## KBiS2 (P-3m1), (11-20) surface, 8.1 Å film
r2SCAN results
valence band maximum below the vacuum level: 4.68 eV

## 1T-VSe2 (P-3m1), Sc substituting for V, 1 in 9
r²SCAN+D3(BJ) results
substitution energy: -1.71 eV